Simulation summary

r2SCAN+D3(BJ) run on Ga4TeSeS2 [Cm] finished: formation energy = -0.64 eV atom⁻¹
WC run on HfSeTe, neutral Te vacancy in a sheet, under +4.8% of biaxial strain in its plane, 36-atom cell finished: calculated maximum gap around the Fermi energy = 0.815 eV, calculated gap between the highest occupied and lowest unoccupied levels = 0.000 eV
GGA-PBE run on ordered PbS0.5Se0.5 [R-3m], (11-20) slab, 8.5 Å slab (remark: doubtful: it includes the strain energy of another functional's geometry) finished: E_surf = 0.23 J m-2
HSE run on gamma-InSe, 2D sheet, 1 layer thick finished: calculated minimum direct band gap = 2.510 eV [experimental value: bulk InSe (rhombohedral, R3m): smallest direct gap 1.35 eV]